Computed values

rock-salt rubidium hydride (space group Fm$\bar{3}$m), strontium dopant on a rubidium site, in equilibrium with the phases into which the crystal would decompose by r2SCAN+rVV10 with HSE06 band edges → formation energy with the Fermi level at midgap -0.35 eV
Ba2OSe (space group Pmn21), Se vacancy, in the growth that favours it most by r2SCAN+rVV10 with HSE06 band edges (remark: further charges may be stable) → formation energy with the Fermi level at midgap -1.23 eV